At the r²SCAN+rVV10 level, a-IGTO (Sn:In:Ga = 45:32:23) (remark: a learned potential made the glass) shows a c_v (harmonic, 100 K) of 0.165 J g⁻¹ K⁻¹, a c_v (harmonic, 150 K) of 0.244 J g⁻¹ K⁻¹, a c_v (harmonic, 200 K) of 0.306 J g⁻¹ K⁻¹, a c_v (harmonic, 250 K) of 0.353 J g⁻¹ K⁻¹, a c_v (harmonic, 300 K) of 0.387 J g⁻¹ K⁻¹ and a c_v (harmonic, 400 K) of 0.430 J g⁻¹ K⁻¹. At the r²SCAN+rVV10 level, a-AlYSiBON (20 at.% Al, 11 at.% Y, 5.9 at.% Si, 5.5 at.% B, 39.1 at.% O and 18.4 at.% N) (remark: a learned potential made the glass) shows a c_v (harmonic, 500 K) of 0.782 J g⁻¹ K⁻¹ and a c_v (harmonic, 600 K) of 0.824 J g⁻¹ K⁻¹. According to r²SCAN+rVV10, amorphous As36Ga28S36 (remark: a learned potential made the glass) has a c_v (harmonic, 100 K) of 0.243 J g⁻¹ K⁻¹, a c_v (harmonic, 150 K) of 0.316 J g⁻¹ K⁻¹, a c_v (harmonic, 200 K) of 0.356 J g⁻¹ K⁻¹, a c_v (harmonic, 250 K) of 0.379 J g⁻¹ K⁻¹, a c_v (harmonic, 300 K) of 0.393 J g⁻¹ K⁻¹ and a c_v (harmonic, 400 K) of 0.408 J g⁻¹ K⁻¹. At the r²SCAN+rVV10 level, amorphous hafnium lanthanum aluminum oxide (La/(Hf+La+Al) = 0.37, Al/(Hf+La+Al) = 0.11) (remark: a learned potential made the glass) shows a c_v (harmonic, 500 K) of 0.355 J g⁻¹ K⁻¹ and a c_v (harmonic, 600 K) of 0.365 J g⁻¹ K⁻¹. According to r2SCAN, amorphous Ti-Hf-Nb-Al alloy (26 at.% Hf, 18 at.% Nb and 5 at.% Al, balance Ti) (remark: a learned potential made the glass; some cells are partly ordered) has a c_v (harmonic, 500 K) of 0.275 J g⁻¹ K⁻¹ and a c_v (harmonic, 600 K) of 0.277 J g⁻¹ K⁻¹. According to r²SCAN+rVV10, a-B0.263C0.5N0.237:H (24 at.% H, density 3.118 g/cm³) (remark: a learned potential made the glass; the glass is under strong stress) has a c_v (harmonic, 100 K) of 0.0732 J g⁻¹ K⁻¹, a c_v (harmonic, 150 K) of 0.196 J g⁻¹ K⁻¹, a c_v (harmonic, 200 K) of 0.356 J g⁻¹ K⁻¹, a c_v (harmonic, 250 K) of 0.536 J g⁻¹ K⁻¹, a c_v (harmonic, 300 K) of 0.722 J g⁻¹ K⁻¹ and a c_v (harmonic, 400 K) of 1.07 J g⁻¹ K⁻¹. At the r2SCAN level, amorphous Zr-Fe-Ni alloy (16.6 at.% Fe and 16.6 at.% Ni, balance Zr) (remark: a learned potential made the glass) shows a c_v (harmonic, 500 K) of 0.307 J g⁻¹ K⁻¹ and a c_v (harmonic, 600 K) of 0.309 J g⁻¹ K⁻¹. According to r2SCAN, amorphous Co65Zr20B15 (remark: a learned potential made the glass) has a c_v (harmonic, 100 K) of 0.219 J g⁻¹ K⁻¹, a c_v (harmonic, 150 K) of 0.295 J g⁻¹ K⁻¹, a c_v (harmonic, 200 K) of 0.337 J g⁻¹ K⁻¹, a c_v (harmonic, 250 K) of 0.363 J g⁻¹ K⁻¹, a c_v (harmonic, 300 K) of 0.380 J g⁻¹ K⁻¹ and a c_v (harmonic, 400 K) of 0.399 J g⁻¹ K⁻¹. At the r²SCAN+rVV10 level, a-AlSiON (23.2 at.% Al, 18.3 at.% Si, 32.8 at.% O and 25.7 at.% N) (remark: a learned potential made the glass) shows a c_v (harmonic, 100 K) of 0.200 J g⁻¹ K⁻¹, a c_v (harmonic, 150 K) of 0.364 J g⁻¹ K⁻¹, a c_v (harmonic, 200 K) of 0.512 J g⁻¹ K⁻¹, a c_v (harmonic, 250 K) of 0.639 J g⁻¹ K⁻¹, a c_v (harmonic, 300 K) of 0.742 J g⁻¹ K⁻¹ and a c_v (harmonic, 400 K) of 0.892 J g⁻¹ K⁻¹. According to r²SCAN+rVV10, a-Te-In (14 at.% In, balance Te) (remark: a learned potential made the glass) has a c_v (harmonic, 500 K) of 0.197 J g⁻¹ K⁻¹ and a c_v (harmonic, 600 K) of 0.197 J g⁻¹ K⁻¹. At the r²SCAN+rVV10 level, amorphous aluminum silicon oxide (Si/(Al+Si) = 0.33) (remark: a learned potential made the glass) shows a c_v (harmonic, 100 K) of 0.240 J g⁻¹ K⁻¹, a c_v (harmonic, 150 K) of 0.406 J g⁻¹ K⁻¹, a c_v (harmonic, 200 K) of 0.550 J g⁻¹ K⁻¹, a c_v (harmonic, 250 K) of 0.670 J g⁻¹ K⁻¹, a c_v (harmonic, 300 K) of 0.767 J g⁻¹ K⁻¹ and a c_v (harmonic, 400 K) of 0.908 J g⁻¹ K⁻¹. According to r²SCAN+rVV10, a-AlCaON (37 at.% Al, 9.3 at.% Ca, 31.7 at.% O and 22 at.% N) (remark: a learned potential made the glass) has a c_v (harmonic, 100 K) of 0.233 J g⁻¹ K⁻¹, a c_v (harmonic, 150 K) of 0.401 J g⁻¹ K⁻¹, a c_v (harmonic, 200 K) of 0.548 J g⁻¹ K⁻¹, a c_v (harmonic, 250 K) of 0.667 J g⁻¹ K⁻¹, a c_v (harmonic, 300 K) of 0.760 J g⁻¹ K⁻¹ and a c_v (harmonic, 400 K) of 0.887 J g⁻¹ K⁻¹. According to r2SCAN, amorphous Co-Si-B-P alloy (13 at.% Si, 12 at.% B and 5 at.% P, balance Co) (remark: a learned potential made the glass) has a c_v (harmonic, 100 K) of 0.227 J g⁻¹ K⁻¹, a c_v (harmonic, 150 K) of 0.329 J g⁻¹ K⁻¹, a c_v (harmonic, 200 K) of 0.390 J g⁻¹ K⁻¹, a c_v (harmonic, 250 K) of 0.428 J g⁻¹ K⁻¹, a c_v (harmonic, 300 K) of 0.453 J g⁻¹ K⁻¹ and a c_v (harmonic, 400 K) of 0.481 J g⁻¹ K⁻¹. At the r²SCAN+rVV10 level, amorphous Si58Zn27La15 oxide (remark: a learned potential made the glass) shows a c_v (harmonic, 100 K) of 0.231 J g⁻¹ K⁻¹, a c_v (harmonic, 150 K) of 0.337 J g⁻¹ K⁻¹, a c_v (harmonic, 200 K) of 0.421 J g⁻¹ K⁻¹, a c_v (harmonic, 250 K) of 0.489 J g⁻¹ K⁻¹, a c_v (harmonic, 300 K) of 0.544 J g⁻¹ K⁻¹ and a c_v (harmonic, 400 K) of 0.625 J g⁻¹ K⁻¹. At the r²SCAN+rVV10 level, amorphous silicon boron aluminum oxide (B/(Si+B+Al) = 0.35, Al/(Si+B+Al) = 0.29) (remark: a learned potential made the glass) shows a c_v (harmonic, 500 K) of 1.06 J g⁻¹ K⁻¹ and a c_v (harmonic, 600 K) of 1.13 J g⁻¹ K⁻¹. At the r²SCAN+rVV10 level, amorphous silicon strontium aluminum boron oxide (Si0.76Sr0.14Al0.05B0.05O1.81) (remark: a learned potential made the glass) shows a c_v (harmonic, 100 K) of 0.261 J g⁻¹ K⁻¹, a c_v (harmonic, 150 K) of 0.392 J g⁻¹ K⁻¹, a c_v (harmonic, 200 K) of 0.501 J g⁻¹ K⁻¹, a c_v (harmonic, 250 K) of 0.592 J g⁻¹ K⁻¹, a c_v (harmonic, 300 K) of 0.668 J g⁻¹ K⁻¹ and a c_v (harmonic, 400 K) of 0.785 J g⁻¹ K⁻¹. At the r²SCAN+rVV10 level, amorphous silicon phosphorus potassium oxide (P/(Si+P+K) = 0.2, K/(Si+P+K) = 0.12) (remark: a learned potential made the glass) shows a c_v (harmonic, 500 K) of 0.945 J g⁻¹ K⁻¹ and a c_v (harmonic, 600 K) of 1.01 J g⁻¹ K⁻¹. At the r²SCAN+rVV10 level, amorphous zirconium bismuth titanium oxide (Bi/(Zr+Bi+Ti) = 0.3, Ti/(Zr+Bi+Ti) = 0.19) (remark: a learned potential made the glass) shows a c_v (harmonic, 500 K) of 0.434 J g⁻¹ K⁻¹ and a c_v (harmonic, 600 K) of 0.447 J g⁻¹ K⁻¹. At the r²SCAN+rVV10 level, amorphous zinc aluminum silicon tin oxide (Al/(Zn+Al+Si+Sn) = 0.14, Si/(Zn+Al+Si+Sn) = 0.13, Sn/(Zn+Al+Si+Sn) = 0.08) (remark: a learned potential made the glass) shows a c_v (harmonic, 500 K) of 0.625 J g⁻¹ K⁻¹ and a c_v (harmonic, 600 K) of 0.648 J g⁻¹ K⁻¹. According to r2SCAN, amorphous Fe72B20W8 (remark: a learned potential made the glass) has a c_v (harmonic, 100 K) of 0.196 J g⁻¹ K⁻¹, a c_v (harmonic, 150 K) of 0.276 J g⁻¹ K⁻¹, a c_v (harmonic, 200 K) of 0.325 J g⁻¹ K⁻¹, a c_v (harmonic, 250 K) of 0.356 J g⁻¹ K⁻¹, a c_v (harmonic, 300 K) of 0.376 J g⁻¹ K⁻¹ and a c_v (harmonic, 400 K) of 0.400 J g⁻¹ K⁻¹. At the r2SCAN level, amorphous Co-B alloy (22 at.% B, balance Co) (remark: a learned potential made the glass) shows a c_v (harmonic, 500 K) of 0.485 J g⁻¹ K⁻¹ and a c_v (harmonic, 600 K) of 0.494 J g⁻¹ K⁻¹. According to r²SCAN+rVV10, amorphous Sb27Ge5Se68 (remark: a learned potential made the glass) has a c_v (harmonic, 500 K) of 0.272 J g⁻¹ K⁻¹ and a c_v (harmonic, 600 K) of 0.274 J g⁻¹ K⁻¹. According to r²SCAN+rVV10, a-Se-Ge (39 at.% Ge, balance Se) (remark: a learned potential made the glass) has a c_v (harmonic, 100 K) of 0.222 J g⁻¹ K⁻¹, a c_v (harmonic, 150 K) of 0.267 J g⁻¹ K⁻¹, a c_v (harmonic, 200 K) of 0.290 J g⁻¹ K⁻¹, a c_v (harmonic, 250 K) of 0.302 J g⁻¹ K⁻¹, a c_v (harmonic, 300 K) of 0.309 J g⁻¹ K⁻¹ and a c_v (harmonic, 400 K) of 0.316 J g⁻¹ K⁻¹. According to r²SCAN+rVV10, a-Se-Ge-Sb (22 at.% Ge and 18 at.% Sb, balance Se) (remark: a learned potential made the glass) has a c_v (harmonic, 100 K) of 0.209 J g⁻¹ K⁻¹, a c_v (harmonic, 150 K) of 0.246 J g⁻¹ K⁻¹, a c_v (harmonic, 200 K) of 0.264 J g⁻¹ K⁻¹, a c_v (harmonic, 250 K) of 0.273 J g⁻¹ K⁻¹, a c_v (harmonic, 300 K) of 0.279 J g⁻¹ K⁻¹ and a c_v (harmonic, 400 K) of 0.285 J g⁻¹ K⁻¹. According to r²SCAN+rVV10, amorphous tin indium hafnium zinc oxide (In/(Sn+In+Hf+Zn) = 0.23, Hf/(Sn+In+Hf+Zn) = 0.17, Zn/(Sn+In+Hf+Zn) = 0.09) (remark: a learned potential made the glass) has a c_v (harmonic, 500 K) of 0.412 J g⁻¹ K⁻¹ and a c_v (harmonic, 600 K) of 0.425 J g⁻¹ K⁻¹. At the r²SCAN+rVV10 level, a-AlSiON (27.9 at.% Al, 13.1 at.% Si, 40.7 at.% O and 18.3 at.% N) (remark: a learned potential made the glass) shows a c_v (harmonic, 500 K) of 0.995 J g⁻¹ K⁻¹ and a c_v (harmonic, 600 K) of 1.06 J g⁻¹ K⁻¹. According to r2SCAN, amorphous Co-B-Si alloy (24 at.% B and 9 at.% Si, balance Co) (remark: a learned potential made the glass) has a c_v (harmonic, 500 K) of 0.521 J g⁻¹ K⁻¹ and a c_v (harmonic, 600 K) of 0.533 J g⁻¹ K⁻¹. According to r²SCAN+rVV10, amorphous silicon phosphorus magnesium potassium oxide (P/(Si+P+Mg+K) = 0.11, Mg/(Si+P+Mg+K) = 0.08, K/(Si+P+Mg+K) = 0.06) (remark: a learned potential made the glass) has a c_v (harmonic, 100 K) of 0.278 J g⁻¹ K⁻¹, a c_v (harmonic, 150 K) of 0.426 J g⁻¹ K⁻¹, a c_v (harmonic, 200 K) of 0.550 J g⁻¹ K⁻¹, a c_v (harmonic, 250 K) of 0.653 J g⁻¹ K⁻¹, a c_v (harmonic, 300 K) of 0.740 J g⁻¹ K⁻¹ and a c_v (harmonic, 400 K) of 0.873 J g⁻¹ K⁻¹. According to r²SCAN+rVV10, a-SiC (atomic ratio Si:C = 34:66, density 2.610 g/cm³) (remark: a learned potential made the glass) has a c_v (harmonic, 500 K) of 1.06 J g⁻¹ K⁻¹ and a c_v (harmonic, 600 K) of 1.15 J g⁻¹ K⁻¹. According to r²SCAN+rVV10, a-Se-S-Ge-P (31 at.% S, 23 at.% Ge and 7 at.% P, balance Se) (remark: a learned potential made the glass) has a c_v (harmonic, 100 K) of 0.242 J g⁻¹ K⁻¹, a c_v (harmonic, 150 K) of 0.305 J g⁻¹ K⁻¹, a c_v (harmonic, 200 K) of 0.343 J g⁻¹ K⁻¹, a c_v (harmonic, 250 K) of 0.365 J g⁻¹ K⁻¹, a c_v (harmonic, 300 K) of 0.379 J g⁻¹ K⁻¹ and a c_v (harmonic, 400 K) of 0.395 J g⁻¹ K⁻¹. According to r²SCAN+rVV10, a-BSiYON (15.9 at.% B, 13.7 at.% Si, 13.3 at.% Y, 28.5 at.% O and 28.5 at.% N) (remark: a learned potential made the glass) has a c_v (harmonic, 500 K) of 0.754 J g⁻¹ K⁻¹ and a c_v (harmonic, 600 K) of 0.802 J g⁻¹ K⁻¹. At the r²SCAN+rVV10 level, a-S-In-Ge (10 at.% In and 5 at.% Ge, balance S) (remark: a learned potential made the glass) shows a c_v (harmonic, 100 K) of 0.314 J g⁻¹ K⁻¹, a c_v (harmonic, 150 K) of 0.404 J g⁻¹ K⁻¹, a c_v (harmonic, 200 K) of 0.461 J g⁻¹ K⁻¹, a c_v (harmonic, 250 K) of 0.497 J g⁻¹ K⁻¹, a c_v (harmonic, 300 K) of 0.521 J g⁻¹ K⁻¹ and a c_v (harmonic, 400 K) of 0.547 J g⁻¹ K⁻¹.